When C5P4 (space group R3c, no. 161) (at 1 GPa) is calculated with HSE06+D3(BJ), the cell volume per atom is 18.6 Å³/atom.
We ran DFT-PBEsol on Sn2Ge3SeTe4 (space group Imm2, no. 44) and found that its cell volume per atom is 27.3 Å³/atom.